DFT results

| Compound | Space group | Case | Method | Remark | Result |
|---|---|---|---|---|---|
| Sc2CoAl4Ge2 | I4/mmm | - | DFT-PBEsol | - | formation energy -0.64 eV/atom |
| La4Sn2O | I4/mmm | (100) surface plane, 4.8 Å film | DFT (LDA) | doubtful: it includes the strain energy of another functional's geometry | surface energy 0.92 J/m2 |
| Rh2ZnGe | P4/mmm | - | SevenNet-l3i5 (machine-learned potential) | - | formation energy -0.44 eV/atom |
| Ga4NPAs2 | P-4m2 | arsenic-site germanium (GeAs), 1 in 8 | DFT (r2SCAN) | - | lattice constant a 3.758 Å; lattice constant c 10.67 Å; mean distance from the doped site to its 4 nearest neighbours 2.403 Å; change in volume per atom 0.102 % |